Simulation summary

We ran HSE06 hybrid DFT on interstitial H in a non-crystalline In-Sn-Zn mixed oxide (In:Sn:Zn = 1:1:1 by moles of metal) (remark: a learned potential made the glass; probably too shallow; leaves out levels buried in the valence band) and found that its standard deviation across sites of the occupied Kohn–Sham hydrogen level, in the -1 charge state is 0.19 eV.